Simulation summary

Q: What does r2SCAN+rVV10//rev-vdW-DF2 give for the reaction HfH(NH2)* → Hf(NH2)* + H* on Hf/N-terminated HfN(100) (remark: the same calculation in rev-vdW-DF2 missed its lab check)?
A: The transition-state energy relative to the adsorbed reactant is 1.25 eV.

Task: estimate the DLPNO-CCSD(T)/CBS//B3LYP-D4 plus ωB97M-V/SMD solvation result for the wet-etch step in which aqueous OH⁻ breaks the Si-N bond of the SiBN cluster model SiF3-NHBH2 (3 further explicit waters, etchant at 1 mol/L, associative path) (remark: this method missed its lab check; ωB97M-V's Si-N barriers are far below those from measured etch rates).
Answer: Gibbs free energy barrier at 25 °C (largest rise from the reactants or any preceding minimum) 100.4 kJ mol⁻¹ and base-10 logarithm of the per-bond Eyring rate in s⁻¹ at 25 °C and an etchant concentration of 1 mol L⁻¹ -4.8